Simulation summary

Within GLLB-SC, ordered Ga0.75Al0.25P0.25As0.75 in Cm (+2.4% biaxial strain in the (010) plane, other dimensions held) is found to have a harmonic mean of the directional hole effective masses of 0.167 mₑ. K3TaO8 in I-42m was studied in LDA, where its harmonic mean of the directional hole effective masses equals 3.569 mₑ. ordered Sn0.5Ge0.5Se0.5Te0.5 in Pmn2_1 was studied in optB88-vdW, where its harmonic mean of the directional hole effective masses equals 0.285 mₑ, its shear modulus (VRH average) equals 11.21 GPa, its E_VRH equals 28.94 GPa and its Voigt-Reuss-Hill Poisson ratio ν_VRH equals 0.291. ScGaO3 in R32 was studied in PBEsol (remark: doubtful), where its harmonic mean of the directional hole effective masses equals 1.377 mₑ. SiC in P3m1 (at 3 GPa) was studied in PBE, where its harmonic mean of the directional hole effective masses equals 0.572 mₑ. Experimentally, SiC (α, hexagonal, P63mc) at ambient pressure has a hole mass of 1 m_e. Within PBEsol, weberite-type Y3TaO7 in C222_1 is found to have a harmonic mean of the directional hole effective masses of 1.837 mₑ. Within PBEsol, ZnSnGe2O7 in C2 is found to have a harmonic mean of the directional hole effective masses of 2.388 mₑ. Within PBEsol, wurtzite GaP in P63mc is found to have a harmonic mean of the directional hole effective masses of 0.257 mₑ. Experimentally, GaP (sphalerite, F-43m) has a hole mass of 0.67 m_e.